First-principles data

InGaZnO4 (amorphous, quench rate = 270 K/ps), O atom (bonded to 2 Ga and 1 Zn; 2.58 Å from the defect) at an O vacancy (charge +2; the missing O was bonded to 2 In, 1 Ga and 1 Zn; nearest metals In at 2.3 Å, Zn at 2.5 Å, In at 3.0 Å, Ga at 3.3 Å and Ga at 3.4 Å) by DFT-r2SCAN (remark: not checked against measurements; a learned potential made the glass; includes a lasting rearrangement of the glass; without the cell's charged background, about 0.2 eV higher per unit of positive charge; with the core hole its sign may differ) => O 1s binding energy shift in the initial-state approximation, relative to the O mean in the pristine film 0.21 eV, initial-state chemical shift of the O 1s XPS binding energy from the same atom's defect-free value 0.15 eV
the reaction CH3C(O)NCH2* → CH3C(O)NCH* + H* on Cu(111) by RPBE//rev-vdW-DF2 => barrier height from the adsorbed reactant to the transition state 1.37 eV, transition-state energy referenced to the vapor-phase reactant 1.27 eV
gaseous VCl3(SMe), name: trichloro(methanethiolato)vanadium by binary-encounter-Bethe (BEB) theory on Hartree-Fock orbitals with an ωB97M-V threshold (remark: not checked against measurements; Hartree-Fock's electronic state may differ from DFT's) => peak electron-impact TICS 17.9 Å², electron energy at the ionization cross section maximum 73 eV
monolayer WS2 with an adsorbed Ta_4 cluster, best structure from the search, no reaction with the substrate by HSE06+D3(BJ)//r2SCAN+rVV10 (remark: the same calculation in r2SCAN+rVV10 missed its lab check; rests on an intact structure that is metastable against reacting with the surface; the program warned about an electronic state) => cluster binding energy per atom vs. separated adatoms on the surface (positive = bound) 2.80 eV, mean adsorption energy per atom relative to free atoms (positive = exothermic) 5.09 eV